Crystal	Space group	Theory	Remark	Result
orthorhombic LaAu5Ga2 intermetallic	Immm	r²SCAN	-	DOS(EF) 0.35 per eV per atom
SrIr3B2	P6/mmm	r²SCAN	metallic, and in good metals electrons carry most of the heat	electronic thermal conductivity at 300 K from the Wiedemann–Franz law (PBEsol) 59 W m-1 K-1; K/G 1.70; longitudinal wave velocity 5.50 km s⁻¹; transverse acoustic velocity 3.16 km s⁻¹; average sound speed v_avg 3.51 km s⁻¹; ΘD 436 K; κph,min 1.1 W m-1 K-1
tetragonal Au2AgAl intermetallic	I4/mmm	r²SCAN	-	volume 16.7 Å³ per atom
zinc-blende MgSe	-	r²SCAN+rVV10	-	average atomic basin volume of magnesium from Bader analysis 6.8 Å³; average atomic basin volume of selenium from Bader analysis 45.3 Å³
tetragonal Sr2Pd3Sn4Bi intermetallic	P-4m2	r²SCAN	-	L* 78; redness (a*) 3; colour coordinate b* 3; chroma in the CIE L*a*b* colour space 5
orthorhombic magnesium cobalt germanide MgCoGe2	Cmcm	r²SCAN	metallic, and in good metals electrons carry most of the heat	K/G 1.73; longitudinal wave velocity 5.44 km s⁻¹; transverse acoustic velocity 3.11 km s⁻¹; average sound speed v_avg 3.45 km s⁻¹; ΘD 416 K; κph,min 1.1 W m-1 K-1
trigonal barium strontium iron oxide Ba3SrFe2O9	P-3m1	r²SCAN+U	-	conduction-band effective mass parallel to the ab plane 2.2 mₑ; me*[001] 36 mₑ
orthorhombic Hf2ZrFe intermetallic	Cmcm	r²SCAN	-	average atomic basin volume of hafnium from Bader analysis 19.5 Å³; average atomic basin volume of zirconium from Bader analysis 18.5 Å³; average atomic basin volume of iron from Bader analysis 21.2 Å³
monoclinic AmGeRbS4	P21	r²SCAN+rVV10	-	electric field gradient (EFG) Vzz at rubidium nuclei 2.60 ×10²¹ V/m²; ηQ(Rb) 0.38; Rb quadrupolar coupling constant CQ (absolute value) 8.39 MHz; Rb NQR frequency ν_NQR (highest line) 4.29 MHz; electric field gradient (EFG) Vzz at germanium nuclei -2.58 ×10²¹ V/m²; ηQ(Ge) 0.64
triclinic CoK2O8Si3	P1	r²SCAN+U	-	volume 14.5 Å³ per atom
rhombohedral Y2Fe7 intermetallic	R-3m	r²SCAN	-	Bader partial charge averaged over Y sites 1.54 e; Bader partial charge averaged over Fe sites -0.44 e
monoclinic titanium chloride TiCl3	C2/m	r²SCAN+U+rVV10	-	computed band gap 1.70 eV